Simulation summary

According to r²SCAN with HSE06 band edges, carbon substituting for oxygen (CO) in rutile GeO$_2$ has a highest stable charge of 6 e. According to HSE06 hybrid DFT, Br on O's site in ferroelectric LiTaO3 (space group R3c) (remark: a further charge may be stable; this method missed its lab check) has a highest stable charge of 5 e and a lowest stable charge of 0.00 e. At the r²SCAN with HSE06 band edges level, Pt on Ba's site in tetragonal BaTiO3 (space group P4mm) (remark: the perfect host is probably unstable at 0 K; a charge may not be stable; a further charge may be stable) shows a highest stable charge of 6 e. According to HSE06 hybrid DFT, iron substituting for gallium (FeGa) in GaAl$_3$P$_4$ (space group P$\bar{4}$3m) (atomically ordered alloy) (remark: this method missed its lab check) has a highest stable charge of 0.00 e and a lowest stable charge of -1 e.